{"compound": "MgHfCuAu", "space_group": "F-43m", "method": "r2SCAN", "calculated energy gap including spin-orbit interaction [eV]": 0.00}
{"compound": "Ag2MnAuBr6", "space_group": "R3", "method": "r2SCAN+U+rVV10", "calculated energy gap including spin-orbit interaction [eV]": 0.00}
{"compound": "half-Heusler LuPdBi", "method": "HSE06", "calculated energy gap including spin-orbit interaction [eV]": 0.00}
{"compound": "Ba6RhPdAu", "space_group": "P-31c", "method": "r2SCAN", "calculated energy gap including spin-orbit interaction [eV]": 0.00}
{"compound": "HfMnP", "space_group": "Pnma", "method": "r2SCAN", "calculated energy gap including spin-orbit interaction [eV]": 0.00}
{"compound": "Hf5ZrFe6", "space_group": "Cmmm", "method": "r2SCAN", "calculated energy gap including spin-orbit interaction [eV]": 0.00}
{"compound": "PaIrAl", "space_group": "P-62m", "method": "r2SCAN", "calculated energy gap including spin-orbit interaction [eV]": 0.00}
{"compound": "BaMg9Pt2", "space_group": "I41/amd", "method": "r2SCAN", "calculated energy gap including spin-orbit interaction [eV]": 0.00}